Calculated properties

## bare Al(111), Si atom (bonded to Cl and Si, and to Al of the surface) of intact adsorbed Si2Cl6, coverage 0.91 per nm²
r2SCAN+rVV10 results
remark: partly dissociated, with a bond stretched by over 18%; at best metastable, as a reacted form is lower
Si–Cl bond length: 2.07 Å
bonded Si–Si distance: 2.39 Å
silicon–aluminum bond distance to the surface: 2.49 Å
z coordinate relative to the highest non-hydrogen atom of the slab without adsorbate: 2.6 Å